DFT results

CsCuCdSe2 (C2/m), neutral vacant Cu site (Va_Cu), 30-atom simulation cell, with respect to the elemental phases by MACE-MPA-0 (machine-learned potential) → ΔEf 0.1 eV
ScAgSe2 (P-3m1) by evGW0@PBEsol → calculated band gap Eg 1.9 eV
Ru2NiAl2 (110) (I4mm), slab thickness = 4.2 Å by HSE12 → work function 4.6 eV
AgCuAl3 (P-3m1), (11-20) surface, 8.4 Å film by r²SCAN → electronic DOS in a window of about ±0.2 eV centered on the Fermi energy 0.317 states/eV per atom
VMnFeAl (110) (F-43m), slab thickness = 8.0 Å by vdW-DF2 (remark: doubtful: it includes the strain energy of another functional's geometry) → surface energy 1.9 J/m2
Mg3Zn8Ga (Cm), neutral B interstitial (B_i), supercell size: 36 atoms by HLE17 → electronic DOS in a window of about ±0.4 eV centered on the Fermi energy 0.283 states/eV per atom
La5Sn2O12 (C2/m), Tl dopant on a Sn site (Tl_Sn), 1-in-4 replacement by HSE (remark: doubtful: it includes the strain energy of another functional's geometry) → ΔE_sub 5.6 eV
YScCTe (P63mc), neutral C interstitial (C_i), 32-atom simulation cell, with respect to the elemental phases by GGA-PBEsol → ΔEf 0.6 eV